Calculated properties

According to AM05, Ba2SiSe2S3 (Cm) (remark: doubtful: it includes the strain energy of another functional's geometry) has a formation energy referenced to the Cm phases of Ba2SiSe5 and Ba2SiS5 of -17.78 meV per atom. At the AM05 level, Ba2SiSeS4 (Cm) (remark: doubtful: it includes the strain energy of another functional's geometry) shows a formation energy referenced to the Cm phases of Ba2SiSe5 and Ba2SiS5 of 5.266 meV per atom.